crystal, symmetry, system, functional, remark, result
CaO (burnt lime), -, "O vacancy hopping, q=+2", RPA+ on r2SCAN's orbitals, not checked against measurements, "migration barrier (one hop, over the shortest distance, 3.39 Å) 2.01 eV"
Sc3Fe2Si3, #63, "neutral missing Sc atom (v_{Sc}), site 4c at 0 0.13 0.25, Sc-rich", r2SCAN, -, unrelaxed formation energy 3.53 eV; change of net moment 0.0 μB
C2H6ClCuN7, P21/c, "neutral C vacancy, site 4e at 0.43 0.18 0.5, C-rich", r2SCAN+rVV10, -, formation energy -0.27 eV
Ni2Si (dinickel silicide), #62, dilute limit of Zn doping, r2SCAN, it replaces Si; with a chemical potential of -1.27 eV for the replaced atom, heat of solution from its element -0.46 eV